compound & space group & case & theory & result \\
\hline
L12 MgAg3 & - & +1.5% biaxial strain in the (001) plane, other dimensions held & PBEsol & minimum optical phonon frequency ω_min at the Γ point (imaginary modes negative) 98.92 1/cm \\
Hg3SSeTe & P3m1, trigonal & - & LDA & formation energy per atom -0.21 eV per atom \\